Calculated properties

Formula, Symmetry, System, Method, Result
Al₄Ga₃P₆Sb, "R3m, rhombohedral", -, PBEsol, "softest optical mode frequency at q = 0 (negative if unstable) 34.90 1/cm; directionally averaged lattice thermal conductivity κL at room temperature 23.20 W m-1 K-1; lattice contribution to the thermal conductivity normal to the c axis at room temperature 29.59 W m-1 K-1; c-axis phonon thermal conductivity κph at room temperature 10.42 W m-1 K-1; isotopically pure lattice thermal conductivity κ_pure at room temperature, averaged over x, y and z 23.64 W m-1 K-1"
Li₂RbCsS₂, "P4mm, tetragonal", -, PBEsol+D4, softest optical mode frequency at q = 0 (negative if unstable) 68.74 1/cm
GaIn₃B₂Sb₆, "P3m1, trigonal", -, r2SCAN, softest optical mode frequency at q = 0 (negative if unstable) 25.67 1/cm
Al₃GaAsSb₃, "Amm2, orthorhombic", pressure: 1 GPa, PET-OMAD-S (machine-learned potential), softest optical mode frequency at q = 0 (negative if unstable) 43.73 1/cm
Cu3Au-type Ni₃Pt, -, -, PBEsol, softest optical mode frequency at q = 0 (negative if unstable) 160.1 1/cm
OsSrRb₂O₆, "Fm3̄m, cubic", -, MACE-MPA-0 (machine-learned potential), softest optical mode frequency at q = 0 (negative if unstable) 51.38 1/cm
SbAsO₄, "I4₁/a, tetragonal", -, r2SCAN, softest optical mode frequency at q = 0 (negative if unstable) -96.74 1/cm
InGa4P2Sb3, R3m, at 4 GPa, PET-MAD-S 1.6 (machine-learned potential), softest optical mode frequency at q = 0 (negative if unstable) 33.35 1/cm
ZrPtGa, P63/mmc, +1.5% uniaxial strain along [11-20], HSE06, softest optical mode frequency at q = 0 (negative if unstable) 54.97 1/cm
Ag₂SrGeS₂Se₂, "C2, monoclinic", -, PBEsol, softest optical mode frequency at q = 0 (negative if unstable) 36.90 1/cm
Sr₃BaH₄As₄, "Imm2, orthorhombic", -, PET-MAD-S 1.6 (machine-learned potential), softest optical mode frequency at q = 0 (negative if unstable) -433.0 1/cm
IrMo₂Nb, "Ama2, orthorhombic", -, PET-OMAD-S (machine-learned potential), softest optical mode frequency at q = 0 (negative if unstable) 91.89 1/cm